{"compound": "wurtsalt ZnZrN₂", "space_group": "P3m1, no. 156", "system": "(101̄1) facet", "method": "r²SCAN", "surface formation energy [J/m^2]": 1.4}
{"compound": "Sr2Ag2ZrS5", "space_group": "C2/m", "method": "r²SCAN", "formation energy E_f of the most favorable swap defect between two different elements [eV]": 1.30}
{"compound": "ZnMo₂O₄", "space_group": "Ima2, no. 46", "system": "(110) facet", "method": "r²SCAN", "electron work function [eV]": 3.3}
{"compound": "TlHgSe", "space_group": "C2/m, no. 12", "method": "HSE", "calculated E_gap [eV]": 0.9}
{"compound": "ErAgSn", "space_group": "P6₃mc, no. 186", "method": "r²SCAN", "shear modulus of elasticity [GPa]": 46, "Young's modulus E [GPa]": 116}
{"compound": "MgBeSn₂As₄", "space_group": "I4̄, no. 82", "system": "interstitial lithium atom", "method": "the study of a defect (r2SCAN+rVV10, against HSE06's band edges)", "defect formation energy for a midgap Fermi level, minimized over the allowed atomic chemical potentials [eV]": 0.55, "midgap interstitial formation energy E_form relative to the elemental phase [eV]": -0.68}
{"compound": "Sc3AlSi2", "space_group": "Cmcm", "method": "r²SCAN", "calculated density [g/cm^3]": 3.17, "formation energy ΔE_cp relative to the most competing phases [meV atom⁻¹]": 31, "E_coh [eV per atom]": 4.90, "total DOS at the Fermi energy [per eV per atom]": 0.55}
{"compound": "Na₂Cu₄S₃", "space_group": "C2/m, no. 12", "method": "r²SCAN", "shear modulus of elasticity [GPa]": 23, "Young's modulus E [GPa]": 61}